DFT (r2SCAN) gives CaCuSn3 in Cmmm, No. 65 a mean Ca Bader volume of 15.7 Å^3, a mean Cu Bader volume of 17.9 Å^3 and a mean Sn Bader volume of 30.5 Å^3.
r2SCAN+rVV10 predicts that MgAu4Bi5 in C2/m has a real part of the dielectric constant at a wavelength of 633 nm of -8.8 and an imaginary part of the relative permittivity at 633 nm of 27.
DFT (r2SCAN) predicts that Ba2CaZn6 in P6/mmm has a volume-normalized absorption cross section of a small nanosphere in water (400–700 nm) of 40 μm²/μm³ and a volume-normalized absorption cross section of a small nanosphere in water (700–1350 nm) of 5.1 μm²/μm³.
DFT (r2SCAN) gives Hf2InNi2Sb in Pm, No. 6 a number of electrons in occupied 5d states per Hf atom of 3.1, a centre of gravity of the occupied Hf 5d states with respect to the top of the valence band of -2.32 eV, a number of electrons in occupied 3d states per Ni atom of 8.8, a centre of gravity of the occupied Ni 3d states with respect to the top of the valence band of -2.31 eV, a number of electrons in occupied 5s states per In atom of 1.1 and a centre of gravity of the occupied In 5s states with respect to the top of the valence band of -6.03 eV.
DFT (r2SCAN) gives FLa4N3 in Cmmm, No. 65 a La–N nearest-neighbor distance of 2.56 Å and a La–F nearest-neighbor distance of 2.68 Å.
DFT (r2SCAN) predicts that AuPd6V2 in Fmmm, No. 69 has a Fermi-level DOS including spin-orbit effects of 0.43 per eV per atom.
DFT (r2SCAN) gives O6Pb2Rb2Te in C2/m, No. 12 an electron effective mass along a direction 3° from [100] of 0.50 mₑ, an electron effective mass along b of 0.56 mₑ and an electron effective mass me* at 3° from the (001) normal of 2.0 mₑ.
DFT (r2SCAN) gives Be2O8P2Pb in P21/c, No. 14 a cell volume per atom of 11.8 Å3/atom.